Simulation summary

Within rSCAN, RuCo2NiSi8 (P4/mmm, #123) (+3% biaxial strain parallel to (001)) is found to have a density of states within about 0.4 eV of the Fermi level of 0.363 states/eV per atom.

Within hybrid DFT (HSE06), ScAuAg (I4mm, #107) is found to have a density of states within about 0.4 eV of the Fermi level of 0.290 states/eV per atom.

ZrTiSi (P4/nmm, #129) was studied in HISS, where its density of states within about 0.4 eV of the Fermi level equals 0.575 states/eV per atom.

PtSi2 (Cmce, #64) was studied in hybrid DFT (HSE06), where its density of states within about 0.4 eV of the Fermi level equals 0.231 states/eV per atom.

Within DFT (LDA), Zr2ScAl9 (P-3m1) is found to have a density of states within about 0.4 eV of the Fermi level of 0.359 states/eV per atom and an energy of mixing from ScAl3 and ZrAl3 in the Pm-3m structure of -1.07 meV/atom.

Y2ScRh3Ni3In3 (Imm2, #44) (biaxially strained by +1% in the (010) plane, cell otherwise fixed) was studied in hybrid DFT (HSE06), where its density of states within about 0.4 eV of the Fermi level equals 0.465 states/eV per atom, its energy relative to the unstrained cell equals 3.203 meV/atom and its mean in-plane stress, positive in tension equals 2.864 GPa.

Within optB88-vdW, TaRhCoMn (I-4m2) is found to have a density of states within about 0.4 eV of the Fermi level of 1.024 states/eV per atom and a largest spin moment on one atom of 2.036 μB.

Within DFT (r2SCAN), Ta4C3O (Pm-3m, #221) is found to have a density of states within about 0.4 eV of the Fermi level of 0.377 states/eV per atom.

Zr2Pt2S2Te5Se (Cm) was studied in DFT (r2SCAN), where its density of states within about 0.4 eV of the Fermi level equals 0.238 states/eV per atom.

Within hybrid DFT (HSE06), La4Pt2Cu3Ag3 (Fmm2, #42) (remark: doubtful: it relaxed to a cell whose proportions differ from the given one's by over 8%) is found to have a density of states within about 0.4 eV of the Fermi level of 0.550 states/eV per atom and an energy of mixing from La2PtCu3 and La2PtAg3 in the Pmm2 structure of 13.31 meV/atom.

Within WC, Cu2SiO4 (I-42d) (+0.8% biaxial strain in the (001) plane) is found to have a density of states within about 0.4 eV of the Fermi level of 0.902 states/eV per atom, a spin polarisation near the Fermi level of -16.46 % and a largest spin moment on one atom of 0.227 μB.

LuWO4 (P2/c, #13) (biaxially strained by +2.4% in the (010) plane, cell otherwise fixed) was studied in r2SCAN+D3(BJ), where its density of states within about 0.4 eV of the Fermi level equals 0.411 states/eV per atom, its energy relative to the unstrained cell equals 17.61 meV/atom and its mean in-plane stress, positive in tension equals 9.443 GPa.

Ge3Sb2Se2Te4 (R3m, #160) was studied in rVV10, where its density of states within about 0.4 eV of the Fermi level equals 0.273 states/eV per atom.

Within WC, SnPb3Ge4Si4 (P1) is found to have a density of states within about 0.4 eV of the Fermi level of 0.122 states/eV per atom.

Mg2LaZn2 (Fmmm) was studied in DFT (r2SCAN), where its density of states within about 0.4 eV of the Fermi level equals 0.735 states/eV per atom.

LaScN2 (R3m) (on the lattice of YScN2) was studied in DFT (PBEsol), where its density of states within about 0.4 eV of the Fermi level equals 0.216 states/eV per atom.

Within revTPSS, Ca2Pt3Zn (R-3m, #166) is found to have a density of states within about 0.4 eV of the Fermi level of 0.367 states/eV per atom.

Hf2Pb (I4/mcm, #140) was studied in DFT (r2SCAN), where its density of states within about 0.4 eV of the Fermi level equals 0.406 states/eV per atom.

beta-brass (CuZn) was studied in DFT (r2SCAN), where its density of states within about 0.4 eV of the Fermi level equals 0.236 states/eV per atom.

Hf2NiGa3 (R-3m, #166) was studied in hybrid DFT (HSE06), where its density of states within about 0.4 eV of the Fermi level equals 0.529 states/eV per atom.

Within hybrid DFT (HSE06), Sm2Rh6BC (Fm-3m, #225) is found to have a density of states within about 0.4 eV of the Fermi level of 0.972 states/eV per atom, a spin polarisation near the Fermi level of 86.05 % and a largest spin moment on one atom of 5.250 μB.

Within hybrid DFT (HSE06), Fe3PdB2 (Fmm2) is found to have a density of states within about 0.4 eV of the Fermi level of 0.304 states/eV per atom, a spin polarisation near the Fermi level of -19.32 % and a largest spin moment on one atom of 3.184 μB.

Within r2SCAN+rVV10, ScCoC2 (Amm2, #38) is found to have a density of states within about 0.4 eV of the Fermi level of 0.398 states/eV per atom.

CuGeSb (P213) was studied in DFT (PBEsol), where its density of states within about 0.4 eV of the Fermi level equals 0.461 states/eV per atom.

Y10PN (P2/m, #10) (+2% biaxial strain parallel to (001)) was studied in HISS, where its density of states within about 0.4 eV of the Fermi level equals 1.022 states/eV per atom, its energy relative to the unstrained cell equals 9.434 meV/atom and its mean in-plane stress, positive in tension equals 2.403 GPa.

ordered ScZr0.5Ti0.5Ag4 (I4/mmm, #139) was studied in DFT (r2SCAN), where its density of states within about 0.4 eV of the Fermi level equals 0.378 states/eV per atom, its spin polarisation near the Fermi level equals 9.32 %, its highest zone-centre vibration of the computed cell equals 235.1 cm⁻¹, its largest spin moment on one atom equals 1.088 μB and its energy of mixing from ScTiAg4 and ScZrAg4 in the P4/mmm structure equals -8.098 meV/atom.

ordered Ta0.5Nb0.5Co5 (C2/m, #12) was studied in rVV10, where its density of states within about 0.4 eV of the Fermi level equals 1.138 states/eV per atom, its spin polarisation near the Fermi level equals -36.51 % and its largest spin moment on one atom equals 1.287 μB.

CuAuAg4 (C2/m, #12) was studied in DFT (PBEsol), where its density of states within about 0.4 eV of the Fermi level equals 0.260 states/eV per atom and its highest zone-centre vibration of the computed cell equals 191.1 cm⁻¹.

Within MS0, MoSnO2 (C2/m, #12) is found to have a density of states within about 0.4 eV of the Fermi level of 0.320 states/eV per atom and a largest spin moment on one atom of 2.177 μB.

Within DFT (LDA), CaIrFeGe2 (F222, #22) is found to have a density of states within about 0.4 eV of the Fermi level of 0.802 states/eV per atom, a spin polarisation near the Fermi level of -46.52 % and a largest spin moment on one atom of 1.224 μB.

Fe3Co2Ni (P2/m, #10) was studied in HSE03 (remark: doubtful: the cell isn't fully relaxed), where its density of states within about 0.4 eV of the Fermi level equals 0.332 states/eV per atom, its spin polarisation near the Fermi level equals -29.23 % and its largest spin moment on one atom equals 3.401 μB.

Within hybrid DFT (HSE06), TaVIr6Al4 (I4/mmm, #139) is found to have a density of states within about 0.4 eV of the Fermi level of 0.252 states/eV per atom, a highest zone-centre vibration of the computed cell of 406.5 cm⁻¹ and an energy of mixing from TaIr3Al2 and VIr3Al2 in the P4/mmm structure of -16.34 meV/atom.